{"formula": "rhodium", "sg": "Fm3̄m", "case": "F–vacancy complex, vacancies in thermal equilibrium, F₂ partial pressure of 1 bar, neglecting compound formation", "xc": "PBEsol on rescaled r²SCAN geometries", "remark": "not checked against measurements", "log₁₀ solubility of F (F/host atomic ratio) at 100 °C": -23.5, "log₁₀ solubility of F (F/host atomic ratio) at 400 °C": -14.0, "log₁₀ solubility of F (F/host atomic ratio) at 800 °C": -9.5}
{"formula": "gas-phase reaction As(OtBu)3 → As(OtBu)2 + OtBu", "xc": "a collision-limit estimate on ωB97M(2)//PBE0-D3(BJ)", "remark": "not checked against measurements", "log10 of the upper limit to the high-pressure-limit rate constant (s⁻¹) at 200 °C": -15.9, "log10 of the upper limit to the high-pressure-limit rate constant (s⁻¹) at 300 °C": -9.5, "log10 of the upper limit to the high-pressure-limit rate constant (s⁻¹) at 400 °C": -5.0}
{"formula": "model native oxide of Mo: a-MoO₃, 4.1 OH nm⁻²", "case": "reaction OH* + Hacac → acac* + H2O (Hacac = acetylacetone (enol)), 1.46 nm² supercell", "xc": "rev-vdW-DF2//r²SCAN+rVV10", "remark": "not checked against measurements; one patch of a glass that a learned potential made", "energy change of reaction from isolated reactants to adsorbed products [eV]": -0.44, "reaction energy including product desorption, relative to the separated reactants [eV]": 0.79, "overall reaction energy, separated reactants to separated products (annealed surface) [eV]": -0.12, "gaseous product desorption energy [eV]": 1.23}
{"formula": "amorphous SiO₂ with 4.1 OH/nm²", "case": "reaction [C2H5O]* + MoF6 → F* + [C2H5O]MoF5 at a full inhibitor layer of ethanol (bound by EtOH + OH* → C2H5O* + H2O; 3.4 per nm²), less one molecule per cell,, 1.45 nm² supercell", "xc": "r²SCAN+rVV10", "remark": "not checked against measurements; one patch of a glass that a learned potential made; the slab has a lower form", "ETS relative to the separated reactants [eV]": 0.69, "energy barrier with respect to the adsorbed state [eV]": 1.05, "energy change of reaction from isolated reactants to adsorbed products [eV]": -0.96, "reaction energy including product desorption, relative to the separated reactants [eV]": -0.51}
{"formula": "Si (Fd-3m) with Te on 0.781% of the Si sites (3.9×10²⁰ cm⁻³)", "case": "periodic array of neutral dopants, at the undoped r2SCAN lattice, no spin-orbit coupling", "xc": "HSE06 on r²SCAN geometries", "remark": "this method missed its lab check", "calculated dopant-induced band-gap change ΔEg between host-derived band edges [eV]": -0.102}
{"formula": "gas-phase reaction V(NHtBu)4 → V(NH2)(NHtBu)3 + Me2C=CH2", "xc": "ωB97M(2)//PBE0-D3(BJ)", "remark": "not checked against measurements", "298 K reaction enthalpy [kJ mol⁻¹]": 82.1}
{"formula": "amorphous Al2O3 with 7.2 OH per nm²", "case": "MoO2Br2 adsorbed on a full inhibitor layer of acetylacetone (enol) (bound by Hacac + OH* → C5H7O2* + H2O; 3.6 per nm²), less one molecule per cell,, 1.11 nm² cell", "xc": "r²SCAN+rVV10", "remark": "not checked against measurements; one patch of a glass that a learned potential made; the slab has a lower form", "E_ads of the molecule (negative = bound) [eV]": -1.10}
{"formula": "bare Ru(0001) surface", "case": "bis(ethylcyclopentadienyl)ruthenium adsorbed on a full inhibitor layer of pivalic acid (bound by tBuCOOH → C5H9O2* + ½ H2; 3.8 per nm²), 10 Pa gas pressure, 1.57 nm² cell", "xc": "transition-state theory on r²SCAN+rVV10", "remark": "not checked against measurements; with estimated vibrations", "log10 of the equilibrium fractional coverage by the intact molecule at 250 °C, ignoring reactions": -8.7}
{"formula": "first transition state in the aqueous cleavage of the Si-Si bond of SiF-Si across the dimer of a nine-atom cage cut from Si(100) and capped with H (a cluster model of silicon) by OH⁻", "case": "3 further explicit waters, etchant at 1 mol/L, associative path; at this point: Si-O forms and H transfer", "xc": "ωB97M-V/SMD//B3LYP-D4", "Wiberg bond index (WBI) for the Si-Si bond to the departing group": 0.94, "charge of the central Si in Knizia's intrinsic atomic orbital scheme [e]": 0.63, "intrinsic atomic orbital (IAO) charge of the departing silicon [e]": 0.03, "Wiberg index for the partially formed Si-O bond": 0.05}
{"formula": "low-density a-InGaZnO₄ (ρ = 4.75 g/cm³)", "case": "Zn atom (bonded to 4 O; 3.73 Å from the defect) at interstitial H (charge -1; as H on metal; nearest metals In at 1.7 Å, Ga at 2.8 Å, Ga at 3.5 Å and Zn at 3.7 Å)", "xc": "r2SCAN meta-GGA", "remark": "not checked against measurements; a learned potential made the glass; usually not the lowest form at this charge; without the cell's charged background, about 0.2 eV higher per unit of positive charge; with the core hole its sign may differ", "initial-state contribution to the Zn 1s binding energy shift from the average over Zn atoms in the defect-free film [eV]": -0.17, "initial-state chemical shift of the Zn 1s XPS binding energy from the same atom's defect-free value [eV]": -0.34}
{"formula": "ScF₃(100) at its fivefold site", "case": "ligand transfer F* + AlCl(CH3)2 → Cl* + AlF(CH3)2, which hands Cl to a top Sc atom (originally bonded to 5 F), 1.62 nm² surface cell", "xc": "rev-vdW-DF2//r²SCAN+rVV10", "remark": "not checked against measurements", "reactant adsorption energy before reaction (negative means binding) [eV]": -1.92, "reaction energy at infinite separation of both reactants and products [eV]": -0.11}
{"formula": "amorphous TiO₂ with 4.1 OH/nm²", "case": "reaction O-[C3H9Si]* + MoO2Cl2 → O-MoOCl2(O[C3H9Si])* at a full inhibitor layer of (dimethylamino)trimethylsilane (bound by SiMe3(NMe2) + H* → SiC3H9* + C2H7N; 3.4 per nm²), 10 Pa gas pressure, 1.46 nm² cell", "xc": "transition-state theory on ωB97M-V//r²SCAN+rVV10", "remark": "not checked against measurements; one patch of a glass that a learned potential made; the product can fall back, so it assumes a further step that takes 1 s; with estimated vibrations", "log10 of the net rate per site in s⁻¹ at 250 °C, for this reaction in the absence of competing ones": -9.8, "log10 of the net rate per site in s⁻¹ at 400 °C, for this reaction in the absence of competing ones": -10.4, "log10 of the net rate per site in s⁻¹ at 550 °C, for this reaction in the absence of competing ones": -11.1}
{"formula": "an interstitial O2 molecule in amorphous In-Ga-Zn oxide (In:Ga:Zn = 2:1:3)", "case": "at a site beside a void where it rests at charge 0 as a triplet O2 molecule, with O bonded to Zn at 2.29 Å, and O bonded to In at 2.55 Å, Fermi level at the conduction band minimum, against O2 gas", "xc": "HSE06 (relaxed in HSE06)", "remark": "a learned potential made the glass; not checked against measurements, and a related check on crystals missed; without dispersion; one site in one model", "E_f (q = 0) [eV]": 2.55, "E_f (q = -1) [eV]": 1.42}
{"formula": "one HF molecule on free-standing graphene with a divacancy whose 4 rim atoms are replaced by O", "xc": "r²SCAN+rVV10", "remark": "r2SCAN+rVV10 missed its lab check on the few such cases measured", "ΔE (free gas → permeation TS) [eV]": 3.04, "Ead at the equilibrium physisorption distance (negative means bound) [eV]": -0.360, "ΔE‡ for passage through the sheet from the physisorption well [eV]": 3.40}
{"formula": "added Co atom in a-CaMgSi₂O₆", "case": "defect charge +1, EF at mid-gap, mean over cells (lowest-energy site in each)", "xc": "r2SCAN meta-GGA", "remark": "not checked against measurements; a learned potential made the glass; the glass settled further in some cells", "insertion energy relative to bulk Co [eV]": 1.51, "dissolution energy with respect to a free Co atom [eV]": -3.11}
{"formula": "Ca-Si co-doped wurtzite AlN with 8.33% Ca and 8.33% Si on the cation sites", "case": "(0001) film, εxx = εyy = -1%, single SQS cell (Al₄₀Ca₄Si₄N₄₈), lowest unconstrained switching pathway found, 48 f.u. switched", "xc": "DFT (PBEsol)", "remark": "not checked against measurements", "activation barrier for ferroelectric switching [meV per formula unit]": 79.5}
{"formula": "PdAsS", "sg": "P213", "case": "r2SCAN structure", "xc": "DFT (PBEsol)", "product of bulk resistivity and electron mean free path, ρ₀λ, for constant mean free path [×10⁻¹⁶ Ω m²]": 20.0}
{"formula": "H penetration into Mo(110)", "case": "the most weakly bound atom of an adsorbed layer of 14.3 H atoms/nm² (8 per cell), with the others left on the surface, from its most stable site on the surface to that up to 2.15 Å deep, no tunneling", "xc": "RPBE + harmonic transition-state theory on rescaled rev-vdW-DF2 geometries and vibrations", "remark": "not checked against measurements; rough, as the saddle is mainly a motion of other atoms; the saddle leads to a state with another adatom moved", "log₁₀ rate constant (s⁻¹) at 200 °C": 0.8, "log₁₀ rate constant (s⁻¹) at 300 °C": 2.9, "log₁₀ rate constant (s⁻¹) at 400 °C": 4.4}
{"formula": "the gas-phase dissociative ionization e⁻ + SiCl2(NMe2)2 → SiCl(NMe2)2⁺ + Cl + 2 e⁻", "xc": "ωB97M-V//ωB97X-D3(BJ)", "remark": "not checked against measurements", "reaction threshold energy from thermochemistry at 0 K [eV]": 10.70}
{"formula": "Si(100)-(2×1):H with H–Si–Si–H dimers", "case": "surface Si atom (bonded to 3 Si, and to N of the adsorbate; level with the adsorbate-free surface's top heavy atom) beside the adsorbed product of the step Si-H* + HfCp(NMe2)3 → Si-NMe2* + HfH(C5H5)(NMe2)2, adsorbate coverage of 0.85 per nm²", "xc": "r²SCAN ΔSCF on r²SCAN+rVV10 geometries", "remark": "the product may have lower forms", "Si 2p3/2 core-level binding energy (CLBE, from the surface's pre-adsorption vacuum level, aligned to one measured peak) [eV]": 104.39, "Si 2p3/2 CLS relative to the substrate component [eV]": 0.54, "initial-state part of BE(Si 2p3/2) − BE(substrate Si 2p3/2) [eV]": 0.24, "final-state relaxation term in BE(Si 2p3/2) − BE(substrate Si 2p3/2) [eV]": 0.30}
{"formula": "C on O's site in a stack of amorphous Al2O3 between TiN(001) electrodes with 5.2 more O per nm²", "case": "2.0 Å from the electrode's outer plane at interface 1, at a site bonded to 2 Al + 1 Ti, 8.6×10¹³ per cm²", "xc": "r2SCAN meta-GGA", "remark": "one site in one model; another form of the defect shifts it differently; only its sign was checked against measurements", "change in electron barrier height, ΔΦB,n (positive = higher EWF) [eV]": 0.00}
{"formula": "the gas-phase dissociative ionization e⁻ + GaMe2(SiH3) → GaMe(SiH3) + CH3⁺ + 2 e⁻", "xc": "r²SCAN-D4//ωB97X-D3(BJ)", "remark": "not checked against measurements", "reaction threshold energy from thermochemistry at 0 K [eV]": 13.04}
{"formula": "amorphous In-Ga-O with In:Ga = 3:1", "case": "O atom (bonded to 4 In; 2.86 Å from the defect) at an O vacancy holding one H (charge -1; as H on metal; the missing O was bonded to 2 In and 2 Ga; nearest metals Ga at 2.0 Å, In at 2.2 Å, In at 2.4 Å, Ga at 2.5 Å and Ga at 3.3 Å)", "xc": "HSE06 on r²SCAN geometries", "remark": "such values missed their lab check; a learned potential made the glass; it may ionize in a larger cell; metals trap two of the electrons, and in HSE06 such forms are almost never as stable as charge +1; includes a lasting rearrangement of the glass; the sign means little, as η is near 1", "NQCC C_Q for ¹⁷O [MHz]": -1.04}
{"formula": "exchange reaction AlH(CH₃)₂(g) + BCl₃(g) → AlH(CH₃)Cl(g) + BCl₂CH₃(g)", "xc": "ωB97M-V//ωB97X-D3(BJ)", "remark": "not checked against measurements", "activation enthalpy at 298 K relative to the separated reactants on the singlet surface [kJ mol⁻¹]": 2.1}